Computed values

Sr2AgO2Br (R-3m) by PBEsol -> static k value 7.7
KLiS (potassium lithium sulfide) (P-6m2) by PBEsol -> static k value 8.0
KSrRhH6 (potassium strontium rhodium hydride) (F-43m) by PBEsol -> static k value 8.5
Mg6SSe5 (C2/m) by r2SCAN -> static k value 17.1
Na2AgF3 (sodium silver fluoride) (Immm) by PBEsol -> static k value 7.7
RbCaIrH6 (rubidium calcium iridium hydride) (F-43m) by PBEsol -> static k value 13.0
K2MgH3F (Immm), under 6 GPa by r2SCAN -> static k value 5.7
Cd2SiTe4 (I-42m), at the lattice parameters of Mg2SiTe4 by r2SCAN -> static k value 10.4
Ba3Al2WO9 (P-3m1) by PBEsol -> static k value 28.0
Na2AlInH8 (sodium aluminum indium hydride) (Amm2) by r2SCAN+D3(BJ)-ATM -> static k value 7.1
antifluorite dilithium oxide, +3% axial strain in the [001] direction by r2SCAN+D4 -> static k value 7.2; vs expt.: unstrained Li2O (Fm-3m): static permittivity 8.1 (single crystal, 298 K)
ZnGa2S2Te2 (C2) by PBEsol (remark: doubtful) -> static k value 12.0
Lu2Si2O7 (P21/c) by PBEsol -> static k value 9.6
Ba2LaAgF8 (barium lanthanum silver fluoride) (I4/mmm) by r2SCAN -> static k value 9.8
KNaTiF6 (potassium sodium titanium fluoride) (P312), +1% equibiaxial strain in (10-10) by PBEsol -> static k value 5.9
Ra2LaSbO6 (R-3) by PBEsol -> static k value 25.8